Simulation summary

1. amorphous Al2O3 with 7.2 OH/nm², reaction O-H* + MoCl5 → O-MoCl4* + HCl at a full inhibitor layer of hexafluoroacetylacetone (enol) (bound by Hhfac + OH* → C5HO2F6* + H2O; 2.7 per nm²), less one molecule per cell,, 1.11 nm² cell, gas at 10 Pa: transition-state theory on HSE06-D3(BJ)//r²SCAN+rVV10 (remark: not checked against measurements; one patch of a glass that a learned potential made; the slab has a lower form; with estimated vibrations) Arrhenius activation energy of the reaction from the adsorbed state at 400 °C 0.61 eV, log10 of the forward rate constant from the adsorbed state (s⁻¹) at 400 °C 8.7, log10 of the reaction probability at 400 °C -4.7
2. Mn at the Σ19 symmetric tilt GB with boundary plane (116) and tilt axis [1-10] in bcc Mo, substituting for Mo, 1.63 solute atoms per nm²: r²SCAN (remark: the functionals differ on the solute's moment) local magnetic moment on the Mn solute 2.13 Bohr magnetons
3. amorphous indium gallium oxide with an atomic In:Ga ratio of 2:1, O atom (bonded to 1 In and 2 Ga; to 2 In and 2 Ga without the defect; 3.09 Å from the defect) at interstitial H (charge +1; as a hydroxyl; nearest metals Ga at 2.5 Å, Ga at 2.6 Å, Ga at 2.6 Å, In at 2.8 Å and In at 2.9 Å): HSE06 on r²SCAN geometries (remark: such values missed their lab check; a learned potential made the glass; the sign means little, as η is near 1) C_Q(¹⁷O) 3.55 MHz
4. CH3 on Al/Ni-terminated NiAl(110) at an initial Al adatom coverage of 12.8 × 10¹⁴ cm⁻², 0.94 nm² cell: rev-vdW-DF2 (remark: this method missed its lab check on clean surfaces; the surface itself rearranges) adsorption energy E_ads (negative = bound) -2.32 eV, coverage-induced change in adsorption energy from the clean surface (positive if weaker) -0.64 eV
5. O-deficient, Nd-doped monoclinic Hf0.5Zr0.5O2 (P21/c), 18.8% of cation sites holding Nd and 4.69% of O sites empty for charge neutrality, stress-free, one quasi-random Hf13Zr13Nd6O61 cell: r²SCAN (remark: not checked against measurements; a more distorted form of the stress-free monoclinic phase is lower) one third of the trace of the optical dielectric tensor 4.55
6. antipolar Pbca phase of ZrO2 with 6.25% Ge substitution on the cation sublattice, clamped to the polar phase's (111) plane at +2% biaxial strain, in its own lowest orientation, one quasi-random Zr30Ge2O64 cell: HSE06 on r²SCAN+rVV10 geometries (remark: not checked against measurements) calculated E_gap (counting any defect levels) 4.85 eV
7. a single Nb adatom on one layer of pseudomorphic Nb on W(110): RPBE (remark: not checked against measurements; the added element's arrangement is assumed) hopping diffusion barrier E_hop along the lowest-barrier direction 0.294 eV
8. decomposition of surface-bound RuCl(CO) to Ru(CO)* and Cl* on Ru/Si-terminated CsCl-type RuSi (110): optB88-vdW//rev-vdW-DF2 (remark: the same calculation in rev-vdW-DF2 missed its lab check) ETS − EIS, with the adsorbed reactant as initial state 0.86 eV
9. Ge4Se3S in P-1, interstitial Cr, an ordered alloy, with the pure elements as reservoirs: r²SCAN+rVV10 with HSE06 band edges (remark: a lower state may be missing; not checked against measurements) energy of defect formation with the Fermi level at the gap centre 1.00 eV, most stable charge state with the Fermi level at midgap 1 e
10. amorphous Al2O3 on amorphous SiO2, O vacancy (charge 0; 1.2 Å into the amorphous Al2O3 from the interface; nearest its centre are Al at 1.6 Å, Al at 1.8 Å and Al at 2.1 Å) in a stack: PBEsol on HSE06 geometries (remark: atoms' shifts narrowly missed their lab check; one small model of the interface) initial-state Al 2p binding energy shift due to the defect, for a single atom 1.6 Å from the defect centre -0.38 eV, initial-state Al 2p binding energy shift due to the defect, for a single atom 1.8 Å from the defect centre 0.04 eV, initial-state Al 2p binding energy shift due to the defect, for a single atom 2.1 Å from the defect centre 0.03 eV, initial-state Al 2p binding energy shift due to the defect, for a single atom 2.4 Å from the defect centre -0.07 eV, defect-induced O 1s core-level binding energy shift (initial-state approximation, single atom at 2.5 Å from the defect centre, lower-valued of 2 groups there) 0.21 eV, defect-induced O 1s BE shift without final-state effects (one atom 2.5 Å from the defect center, higher signed value of the 2 site types there) 0.29 eV
11. Ni2Si in Pnma, #62, 0.2 at.% excess Ni: r²SCAN + transition-state theory with r²SCAN vibrations (remark: this method missed its lab check on diffusion in compounds; a lower path may exist) local Arrhenius slope −kB ∂ln D/∂(1/T) at 300 °C for net-transport, non-tracer D of whole formula units along c 2.54 eV, log10[Df.u. (cm² s⁻¹)] for net mass transport, not tracer diffusion, at 100 °C, ∥ c -36.7, log10[Df.u. (cm² s⁻¹)] for net mass transport, not tracer diffusion, at 300 °C, ∥ c -24.7, log10[Df.u. (cm² s⁻¹)] for net mass transport, not tracer diffusion, at 400 °C, ∥ c -21.4, c-axis Arrhenius prefactor of the net-transport diffusivity of formula units, non-tracer 0.004 cm²/s, diffusional activation volume, net transport of stoichiometric formula units rather than tracer, c direction 1.15 atomic volumes
12. gas-phase reaction GeH3 → GeH2 + H: PBE0-D3(BJ) reactant Ge-H distance to the leaving group 1.531 angstrom, total Wiberg-Mayer bond order to the leaving ligand 0.98, relaxed force constant of the dissociating bond 261 N/m, q_Bader(LG), reactant (LG = leaving group) -0.33 e, unrelaxed electronic dissociation energy 290 kJ/mol
13. AlN, Fe in an interstitial position (Fe(i)), charge +1, 3 unpaired electrons, no free-carrier scattering, 1e20 defects/cm³: r²SCAN + T-matrix and Boltzmann transport (remark: this method missed its lab check on dopants that give free carriers; the defect's scattering is probably a little low; leaves out scattering by the defect's spin or reorientation) average phonon-defect scattering rate at 2 THz 0.85 ns⁻¹, average phonon-defect scattering rate at 3 THz 6.1 ns⁻¹, average phonon-defect scattering rate at 4 THz 38 ns⁻¹, average phonon-defect scattering rate at 6 THz 200 ns⁻¹, average phonon-defect scattering rate at 8 THz 120 ns⁻¹, average phonon-defect scattering rate at 12 THz 140 ns⁻¹
14. AlSb, Si substituting for Sb (Si(Sb)), charge -1, no free-carrier scattering, 1e20 defects/cm³: PBEsol (partly with r²SCAN force constants) + T-matrix and Boltzmann transport (remark: the same calculation in r2SCAN missed its lab check on dopants that give free carriers; the defect's scattering is probably a little low) average phonon-defect scattering rate at 0.5 THz 0.050 ns⁻¹, average phonon-defect scattering rate at 1 THz 0.92 ns⁻¹, average phonon-defect scattering rate at 1.5 THz 7.5 ns⁻¹, average phonon-defect scattering rate at 2 THz 32 ns⁻¹, average phonon-defect scattering rate at 3 THz 110 ns⁻¹
15. amorphous 4:1:1 indium-gallium-zinc oxide, O atom (bonded to 2 In and 1 Ga at 1.82 to 2.34 Å), defect-free, quenched sample 3: HSE06 on r²SCAN geometries (remark: such values missed their lab check; a learned potential made the glass) C_Q(¹⁷O) -4.04 MHz
16. gas-phase reaction MgHCl → MgCl + H: a collision-limit estimate on PBE0-D3(BJ) (remark: not checked against measurements) log10 of the upper limit to the high-pressure-limit rate constant (s⁻¹) at 200 °C -13.7, log10 of the upper limit to the high-pressure-limit rate constant (s⁻¹) at 300 °C -8.5, log10 of the upper limit to the high-pressure-limit rate constant (s⁻¹) at 400 °C -4.8
17. gaseous MoCpF⁺, quartet, cation of: (cyclopentadienyl)fluoromolybdenum: ωB97X-D3(BJ) Hirshfeld charge of the molybdenum atom 0.88 e, total Hirshfeld charge of the cyclopentadienyl group 0.36 e, Hirshfeld charge of the fluorine atom -0.23 e, integrated spin density on the Mo atom (Hirshfeld partitioning) 2.73, Hirshfeld spin population on the Cp ligand 0.21, integrated spin density on the F atom (Hirshfeld partitioning) 0.05
18. gaseous MoF4: ωB97M(2)//PBE0-D3(BJ) EBS(MS = 0) − E(S = 1) 36.7 kJ/mol
19. the reaction CH3CH2CH2* → CH3CHCH2* + H* on Si-terminated NiSi2(111): harmonic transition-state theory on RPBE//rev-vdW-DF2 lg(k_fwd/s⁻¹) at 200 °C -3.3, lg(k_fwd/s⁻¹) at 300 °C -0.5, lg(k_fwd/s⁻¹) at 400 °C 1.5, log10(k_rev/s⁻¹) at 300 °C, per site at unit coverages 5.8
20. amorphous Ga-Zn oxide (Ga:Zn = 5:1), Ga atom (neighbours O at 1.84, 1.89, 1.95, 2.01 and 2.02 Å; nearest metal Ga at 2.81 Å; 4.15 Å from the defect) at an O vacancy (charge +1; the missing O was bonded to 2 Ga and 2 Zn; nearest metals Ga at 1.8 Å, Zn at 2.0 Å, Zn at 2.2 Å, Ga at 2.3 Å and Ga at 3.2 Å): LAK on r²SCAN geometries (remark: not checked against measurements; a learned potential made the glass; the isotropic part lacks core polarization; this form is never the stable one in HSE06) isotropic hyperfine parameter for ⁶⁹Ga 93.0 MHz, principal hyperfine parameter Aii(⁶⁹Ga), smallest by absolute value 89.0 MHz, ⁶⁹Ga hyperfine tensor eigenvalue of second-largest magnitude 89.0 MHz, principal value of A(⁶⁹Ga) with the largest magnitude 100 MHz
21. bare (-111)-oriented monoclinic HfO2 surface, ordered monolayer of the carboxylic acid C13H26O2 (R-COOH → RCOO* + H*, R = dodecyl, H* on a surface anion), 4.58 molecules per nm², 2 per cell: optB88-vdW on rev-vdW-DF2 geometries (remark: not checked against measurements) reaction energy per molecule relative to the uncoated surface and gas-phase molecules (negative = favorable) -3.49 eV
22. CH2NH* → CHNH* + H* on Co(0001): rev-vdW-DF2 transition-state C–H bond length for the bond being broken 1.54 angstrom, magnitude of the imaginary frequency at the transition state in the rigid-slab approximation 806 cm-1, net Bader charge on the adsorbate in the activated complex -0.57 e, ZPE difference between transition state and initial state -0.11 eV
23. initially bare Ni(111), after adsorbing 6.4 Cl per nm², removal of one surface atom as Ni(g), 0.62 nm² cell: RPBE//r²SCAN+rVV10 (remark: not checked against measurements; an upper bound; its electronic state is in doubt) energy cost of removal at the easiest site found, with any ligands abstracted from the surface 4.59 eV
24. amorphous indium gallium oxide with an atomic In:Ga ratio of 3:1, O atom (bonded to 1 In and 2 Ga at 1.81 to 2.24 Å), defect-free, quenched sample 2: LAK on r²SCAN geometries (remark: such values missed their lab check; a learned potential made the glass) C_Q(¹⁷O) 5.35 MHz